Simulation summary

When the initial uptake of MoCl5 after the inhibitor acetylacetone (enol) (100 Pa; a layer with a one-molecule gap in each cell wherever it stays) on bare Mo(110) vs. β-Si$_3$N$_4$(0001), σ(OH) = 6.0 nm⁻², σ(NH) = 6.0 nm⁻² (precursor partial pressure 10 Pa) is calculated with transition-state theory on optB88-vdW//r2SCAN+rVV10 (no better than guessing on published processes) (remark: r2SCAN+rVV10 missed its lab check on sticking probabilities; first steps on ideal surfaces, not a film's selectivity; the limits are for a further step that takes 1 s or no time; the slab has a lower form; this approach missed its lab check on selectivity; uptake on Mo(110) may be too high; uptake on hydroxylated Si3N4 may be too high), the lower limit of log10 of the uptake rate on Mo(110) over that on hydroxylated Si3N4 (250 °C) is 0.0 and the upper limit of log10 of the uptake rate on Mo(110) over that on hydroxylated Si3N4 (250 °C) is 4.1.